When the Ga-Mg pair (Ga<sub>Al</sub>–Mg<sub>Al</sub>) in theta-Al<sub>2</sub>O<sub>3</sub> (charge state 0, total spin 1/2, Al sites with CN = 4 (avg. Al–O 1.77 Å) and CN = 6 (avg. 1.93 Å), point group ≈ C1) is calculated with HSE06 (remark: HSE06, which gave the structure, may spread the hole too far), the net spin on all the Al atoms is -0.01 electrons, the net spin on all the Ga atoms is 0.00 electrons, the net spin on all the Mg atoms is 0.00 electrons and the net spin on all the O atoms is 1.02 electrons.